Calculated properties

crystal; symmetry; case; theory; remark; binding energy to the dislocation in charge state -1 (positive = attractive) [eV]
BP; F-43m; Ge_P at the B core of the 30° Shockley partial dislocation, Burgers vector 1/6⟨112⟩, line along ⟨110⟩, glide plane (111), core structure: glide set, with its core atoms paired along the line, one defect per 12.8 Å of line; dielectric-dependent r²SCAN hybrid on r²SCAN geometries; "the same calculation in r2SCAN missed its lab check in Si; includes the potential of a charged line, which depends on the cell"; 0.15